First-principles data

formula; symmetry; system; functional; remark; result
Be₃Mn; No. 123; -; r²SCAN; -; bulk modulus 123 GPa
Mo₂BiO₇; No. 2; -; r²SCAN+rVV10; -; energy of formation -1.9 eV/atom
Al₃MgSbO₈; No. 166; (101̄4) surface; r²SCAN; -; surface energy 0.5 J/m2
In₃C₅F₅; No. 1; -; r²SCAN+rVV10; -; net moment 0.0 μB/atom
C₂N₂Se₂; No. 19; -; r²SCAN+rVV10; -; energy of formation 0.6 eV/atom
SnAlLiSe₄; No. 82; -; HSEsol; -; energy of formation -0.9 eV/atom
Ta₃TiC; No. 6; -; r²SCAN; -; theoretical band gap 0.0 eV
HfScLaCaO₆; No. 4; -; r²SCAN; -; net moment 0.0 μB/atom
TiZn₃O₅; No. 31; -; r²SCAN; -; "density 5.41 g/cm³; energy above competing phases 30 meV/atom; cohesive energy 4.77 eV/atom"
Fe₂Ge₂O₃Cl₈; No. 147; -; derived from the RPA on the spins' coupling (on r²SCAN+U's orbitals); -; lead of the best antiparallel order over parallel spins by the RPA 399 meV per magnetic atom
Al₄GaN₅; No. 4; -; r²SCAN; -; energy of formation -1.4 eV/atom
MoRuScMgBa₄O₁₂; No. 59; -; r²SCAN+U+rVV10; -; theoretical least direct gap 1.35 eV
Nb2FeC; R-3m; double counting: fixed, bands: pbesol, kelvin: 600; PBEsol+DMFT at 600 K with a fixed double counting; -; magnetic ions' share of the states at the poorer edge of the gap by DMFT, taken as 0 if there is no gap or a wide band sets it 0.00 %
MnCrTiC; No. 129; -; r²SCAN; the magnetic order is undecided; net moment 0.0 μB/atom
MoBeSiO₆; No. 1; -; r²SCAN; -; bulk modulus 46 GPa
PtSO4; P42/m; -; HSEsol; -; net moment 0.0 μB/atom
BeFeY; No. 62; -; r²SCAN; -; "largest atomic moment 2.62 μB; magnetisation 0.00 T; size of the spin polarisation at Fermi level 0.00 %; lead of parallel spins over the best other order -45.4 meV per magnetic atom"
Yb₂La₂Te₅; No. 62; -; r²SCAN+rVV10; the magnetic order is undecided; "largest atomic moment 0.12 μB; magnetisation 0.01 T; size of the spin polarisation at Fermi level 76 %"
Hf2MoO7; P-1; -; r²SCAN+rVV10; -; energy of formation -3.1 eV/atom
Co₂BaGeO₆; No. 139; -; r²SCAN+U; -; net moment 0.0 μB/atom
GeSi₂O₆; No. 5; -; r²SCAN; -; bulk modulus 42 GPa
LaBaSbO₅; No. 2; -; r²SCAN; -; energy of formation -2.7 eV/atom
Mg₉Sb₄As₂; No. 12; -; HSE06+D3; -; volume 24 Å³/atom
Ni₂CaH₂; No. 139; -; r²SCAN; the magnetic order is undecided; "largest atomic moment 0.91 μB; magnetisation 0.23 T; size of the spin polarisation at Fermi level 71 %; lead of parallel spins over the best other order 0.0 meV per magnetic atom"